Calculated properties

formula	space group	case	theory	remark	result
amorphous Hf0.5Zr0.5O2 on amorphous SiO2	-	Zr atom (bonded to 5 O at 2.01 to 2.33 Å and 1 Hf at 3.63 Å; 1.9 Å from the defect's centre; 3.7 Å into the amorphous Hf0.5Zr0.5O2 from the interface) at an O vacancy (charge 0; 2.7 Å into the amorphous Hf0.5Zr0.5O2 from the interface) in a stack	r2SCAN ΔSCF on HSE06 geometries	atoms' shifts narrowly missed their lab check; one small model of the interface	Zr 3d core-level shift (CLS) referenced to the same atom in the defect-free cell -1.14 eV
a free film of layered hexagonal (P63/mmc) ZnO	-	bare, from bulk and surface energies alone	PBEsol on r2SCAN+rVV10 geometries	the same calculation in r2SCAN+rVV10 missed its lab check; rough under about 2 nm	thickness below which it is more stable than the wurtzite (P63mc) phase (at that phase's density) 1.3 nm
gaseous ZrCl3(NC4H8)	-	name: trichloro(pyrrolidino)zirconium	G0W0@ωB97X-D3(BJ)//ωB97X-D3(BJ)	not checked against measurements	BE of occupied level 13 (levels counted from the highest, degeneracies grouped) 14.7 eV; BE of occupied level 14 (levels counted from the highest, degeneracies grouped) 15.6 eV; BE of occupied level 15 (levels counted from the highest, degeneracies grouped) 16.6 eV; BE of occupied level 16 (levels counted from the highest, degeneracies grouped) 17.3 eV; BE of occupied level 17 (levels counted from the highest, degeneracies grouped) 19.8 eV; BE of occupied level 18 (levels counted from the highest, degeneracies grouped) 24.1 eV
Ti2AlN	P63/mmc	Cl trapped at a vacancy of Al, Cl next to 3 Ti, including the vacancy's formation, Cl taken from Cl2 gas, removed Al referred to the pure element	r2SCAN meta-GGA	not checked against measurements	E_sol (no ZPE) 1.53 eV; ZPE-corrected solution energy 1.56 eV
isolated gold adatom on the (111) surface of platinum subjected to 3% tensile biaxial strain	-	-	DFT (PBEsol)	not checked against measurements	minimum activation energy for surface diffusion by hopping 0.265 eV
gaseous MgCl(NiPr2)	-	name: chloro(diisopropylamido)magnesium	G0W0@ωB97X-D3(BJ)//ωB97X-D3(BJ)	not checked against measurements	BE of occupied level 14 (levels counted from the highest, degeneracies grouped) 18.2 eV; BE of occupied level 15 (levels counted from the highest, degeneracies grouped) 19.7 eV; BE of occupied level 16 (levels counted from the highest, degeneracies grouped) 22.5 eV; BE of occupied level 17 (levels counted from the highest, degeneracies grouped) 23.0 eV; BE of occupied level 18 (levels counted from the highest, degeneracies grouped) 23.7 eV; BE of occupied level 19 (levels counted from the highest, degeneracies grouped) 25.1 eV
Al(OH)Cl₂ + H₂O → Al(OH)₂Cl + HCl (gas-phase protonolysis)	-	-	collision-limit rate theory on CCSD(T)//ωB97X-D3(BJ)	the same calculation in ωB97M-V missed its lab check on rates; no saddle was found, and the real rate may be far lower	log10 k∞ at 100 °C (upper limit, k∞ in cm³ molecule⁻¹ s⁻¹) -12.0; log10 k∞ at 200 °C (upper limit, k∞ in cm³ molecule⁻¹ s⁻¹) -11.4; log10 k∞ at 300 °C (upper limit, k∞ in cm³ molecule⁻¹ s⁻¹) -11.1; log10 k∞ at 400 °C (upper limit, k∞ in cm³ molecule⁻¹ s⁻¹) -10.8
amorphous oxide with a metal composition of In:Ga:Zn = 10:1:1	-	In atom (neighbours O at 2.03, 2.07, 2.10 and 2.15 Å; nearest metal In at 3.21 Å; 2.39 Å from the defect) at an O vacancy holding one H (charge 0; as H on metal; the missing O was bonded to 2 In and 1 Ga; nearest metals In at 2.1 Å, Ga at 2.2 Å, In at 2.4 Å, Zn at 3.8 Å and In at 3.9 Å)	LAK on r2SCAN geometries	a learned potential made the glass; it may ionize in a larger cell; this form is never the stable one in HSE06	l = 0 component of the spin population in the atom's PAW augmentation sphere 0.005 electrons; p contribution to the atom's net spin in its projector augmented-wave (PAW) sphere 0.007 electrons; d contribution to the atomic spin moment inside the PAW sphere 0.006 electrons
Al(CH₃)₂Cl* → Al(CH₃)₂* + Cl* on Ta-precovered, Al-terminated Al₃Ta(110) (17.9 Ta/nm²)	-	1.4 nm² cell	r2SCAN+rVV10//rev-vdW-DF2	the same calculation in rev-vdW-DF2 missed its lab check on clean surfaces' barriers; the clean surface was searched harder than the layer; no saddle was found on the path; the clean surface's value is doubtful	adsorbate-induced change in the proposed pathway's maximum energy with respect to the clean surface (gas reference) -2.81 eV
the reaction AlCpCl* → Al(Cp)* + Cl* on Al/Cu-terminated η2-CuAl(001) (axes b < c < a)	-	-	harmonic transition-state theory on r2SCAN+rVV10//rev-vdW-DF2	the same calculation in rev-vdW-DF2 missed its lab check on barriers	lg(k_fwd/s⁻¹) at 200 °C 8.6; lg(k_fwd/s⁻¹) at 300 °C 9.3; lg(k_fwd/s⁻¹) at 400 °C 9.8; log10 of the backward rate constant in site⁻¹ s⁻¹ at 300 °C and unit coverages 11.4
Ta₂C	P-3m1	rhenium diffusion via vacancies, on Ta's site, paired with a vacancy of Ta	RPBE on r2SCAN geometries	not checked against measurements; a structure wasn't relaxed in its final electronic state	solute–vacancy binding energy (positive = attractive) 0.22 eV
zinc blende SiGe	F-43m	silicon-site zinc, an ordered alloy, net spin 1 μB at charge -1 and 0 μB at charge -2	HISS	from an extrapolated curve; such values missed their lab check	Franck–Condon shift dFC in charge state -1, from the geometry of charge state -2 0.16 eV; Huang–Rhys factor for lattice relaxation after the charge-state change -2 → -1, evaluated in charge state -1 8.2
GaSb	F-43m	Ga primary knock-on atom (PKA), bonded to 4 Sb, 144-atom cell at 0 K, kicked about 3° off [-1-1-1], 68° from pointing at a bonded neighbour, on a line that passes 2.3 Å from the Sb atom 4.5 Å ahead, one trajectory after a recoil of 6.31 eV	PBEsol on r2SCAN geometries	not checked against measurements	stored defect energy after relaxation 3.18 eV
vapor-phase conversion of HfH₂F₂ and SiH₄ into HfH₃F and SiH₃F by exchange of ligands	-	-	transition-state theory with Eckart tunneling on ωB97M-V//ωB97X-D3(BJ)	not checked against measurements	log10 of the per-collision reaction probability at 100 °C in the high-pressure limit -18.6; log10 of the per-collision reaction probability at 200 °C in the high-pressure limit -15.6; log10 of the per-collision reaction probability at 300 °C in the high-pressure limit -13.6; log10 of the per-collision reaction probability at 400 °C in the high-pressure limit -12.1
amorphous SiO2 with 2.1 OSiMe3 and 2.1 OH per nm²	-	O atom (in O3; bonded to O, and to C of the surface) of reacted O3 (turned into CH3O3 (with CH3 from the slab, on Si)), coverage 0.69 per nm²	PBEsol ΔSCF on r2SCAN+rVV10 geometries	not checked against measurements; one small patch, and a learned potential made the glass; the surface is metastable, as it has a lower form; other products may be lower	O 1s core-level shift with respect to O bound to another O in gaseous O₃ -2.97 eV
Si(100)-(2×1), with one H on each dimer atom	-	Ni atom (in C8H18N2Ni; bonded to H and 2 N, and to 2 Si of the surface) of the adsorbed product of the step Si-H* + Ni(iPr-amd)2 → Si-Ni(iPr-amd)* + HiPr-amd (iPr-amd = N,N'-diisopropylacetamidinato), coverage 0.85 per nm²	r2SCAN+rVV10	the product may have lower forms	length of the Ni–H bond 1.59 Å; Ni-N bond length (min) 1.89 Å; largest bond length d(Ni–N) 1.94 Å; distance from Ni to the nearest surface Si atom 2.25 Å; maximum Ni–Si bond distance to the substrate 2.37 Å; vertical distance above the highest heavy atom of the adsorbate-free surface 1.8 Å
Cu	Fm-3m	zinc atoms randomly occupying copper lattice sites, 25.0 per 100 lattice sites	DFT (PBEsol)	-	closest Zn···Zn contact 2.54 Å; minimum interatomic distance r_min for Zn-Cu pairs 2.48 Å; closest Cu···Cu contact 2.49 Å
amorphous Ga-Zn oxide (Ga:Zn = 2:1)	-	O atom (bonded to 3 Ga and 1 Zn; 2.95 Å from the defect) at interstitial H (charge -1; as H on metal; nearest metals Ga at 1.5 Å, Zn at 2.4 Å, Ga at 2.5 Å, Ga at 2.9 Å and Ga at 3.3 Å)	r2SCAN meta-GGA	not checked against measurements; a learned potential made the glass; usually not the lowest form at this charge; without the cell's charged background, about 0.2 eV higher per unit of positive charge; with the core hole its sign may differ	O 1s binding energy shift in the initial-state approximation, relative to the O mean in the pristine film 0.26 eV; O 1s BE shift (initial state only, same atom, defective minus pristine) 0.04 eV
V₂AlC	P6₃/mmc	vanadium-site manganese	PBEsol on r2SCAN geometries	-	Mn site moment, m(Mn) 1.12 μ_B
Pt2Al3	P-3m1	free-standing 1.18 nm diameter [2-1-10] nanowire, 29 atoms per repeat, as Al17Pt12	PBEsol on rescaled r2SCAN geometries	not checked against measurements; partly reconstructed from the ideal cut	excess energy with respect to bulk at 0 K with metallic platinum as the reference for surplus atoms 0.620 eV/atom; 0 K surface excess energy per nominal area with a metallic Pt reservoir for off-stoichiometric atoms 1.85 J/m2
fluorinated monoclinic HfO₂(-111) surface (18.3 F/nm²)	-	surface F atom (bonded to Hf; 0.5 Å below the adsorbate-free surface's top heavy atom; one of 2 alike) beside intact adsorbed CoCp(CO)2, coverage 0.76 per nm²	r2SCAN ΔSCF on r2SCAN+rVV10 geometries	its lab check passed, but had no case like this; the surface is metastable, as it has a lower form; a bond of the surface opens; less sure, as electrons probably drifted into a level that the hole pulls down	F 1s binding energy (referenced to the vacuum level of the adsorbate-free surface, calibrated to one measured line) 691.15 eV
CHCHCCCH* dissociation into C₂H₂* and CHCC* on the Co/Si-terminated CoSi₂(110) surface	-	-	harmonic transition-state theory on RPBE//rev-vdW-DF2	-	log10 of the backward rate constant in site⁻¹ s⁻¹ at 300 °C and unit coverages 1.4
Pt₂Si	I4/mmm	freestanding 1.83 nm thick membrane with (112) surface orientation, made, 9 atomic layers, 300 K, current along [1-10]	PBEsol + non-self-consistent spin-orbit coupling on rescaled r2SCAN geometries	not checked against measurements	Sharvin conductance per unit width 7.52 G₀/nm; G_ballistic/A 0.319 ×10¹⁵ S/m²; bulk-normalized ballistic conductance per area 0.619; relative conductivity σ/σ_bulk (constant-τ approximation, same τ for both) 0.329
thermal atomic layer deposition of HfSi on Si-terminated HfSi(210) (cell setting b < c < a) using HfBr₄ followed by SiHCl₃ and then H₂	-	doses: 10 Pa for 2 s then 100 Pa for 10 s then 100 Pa for 10 s, with 5 s purges	a mean-field microkinetic model on r2SCAN+rVV10//rev-vdW-DF2 (worse than guessing on published processes)	this model missed its lab check; some by-products' volatility is assumed; no growth of HfSi; that may be false, as this functional puts deposition too far uphill; the amount may depend on the film's assumed reach	net per-cycle Hf growth at 300 °C 0.00 atoms/nm²; net per-cycle Si growth at 300 °C 0.00 atoms/nm²
methanol adsorbed on clean TaC(100)	-	coverage 0.78 per nm², intact	rev-vdW-DF2	the same calculation in r2SCAN+rVV10 missed its lab check	energy of adsorption, negative when adsorption is favorable -0.88 eV
reaction Al(N(CH3)2)2(dmap)* → Al(N(CH3)2)2* + dmap* on Al-terminated NiAl(100)	-	dmap: 1-dimethylamino-2-propoxide	optB88-vdW//rev-vdW-DF2	this method puts whole depositions too far uphill	ΔE_rxn (species adsorbed separately) -0.23 eV
GaP	F-43m	in shear on (111) along [11-2], other stresses relaxed	r2SCAN meta-GGA	-	strain normal to the shear plane at 1.4% shear strain 0.0 %; strain normal to the shear plane at 3.5% shear strain 0.0 %; strain normal to the shear plane at 7% shear strain 0.1 %; strain normal to the shear plane at 10.5% shear strain 0.1 %; strain normal to the shear plane at 14% shear strain 0.1 %; strain normal to the shear plane at 17.5% shear strain 0.2 %
FeSi-type RuSi	P213	interstitial K, with the pure elements as reservoirs	r2SCAN with HSE06 band edges	an unsure finite-size correction; a lower state may be missing; the guest may have taken a host atom's site; not checked against measurements	E_form (EF at midgap) 11.15 eV; energetically most favorable charge state, Fermi level halfway between VBM and CBM 1 e
amorphous In-Ga-Zn oxide (In:Ga:Zn = 1:2:1)	-	Ga atom (neighbours O at 1.89, 1.90, 1.92, 1.93 and 1.94 Å; nearest metal Ga at 3.03 Å; 2.58 Å from the defect) at interstitial H (charge +1; as a hydroxyl; nearest metals Ga at 2.3 Å, Ga at 2.6 Å, In at 2.7 Å, Ga at 2.8 Å and In at 3.0 Å)	LAK on r2SCAN geometries	such values missed their lab check; a learned potential made the glass	⁷¹Ga C_Q 16.8 MHz; quadrupole asymmetry parameter η 0.06
dissociation of adsorbed cyclo[CH(O)CHCH₂CH₂CHCH] into cyclo[CH(O)CHCHCH₂CHCH]* and H* on Ir(100)	-	-	r2SCAN+rVV10//rev-vdW-DF2	the same calculation in rev-vdW-DF2 missed its lab check	transition-state energy relative to the adsorbed reactant 0.35 eV
initially bare 4H-SiC(11-20), after adsorbing 18.6 H per nm²	-	reaction H(g) → H(surface), 1.07 nm² cell	r2SCAN+rVV10	this method missed its lab check on metals; a rebuilt layer, which a real surface needn't reach	average reaction energy from zero to this coverage -3.35 eV
TaSi₂	P6₂22	tantalum-site yttrium	r2SCAN meta-GGA	not checked against measurements	heat of solution of yttrium (references: bulk Y and bulk Ta) 1.66 eV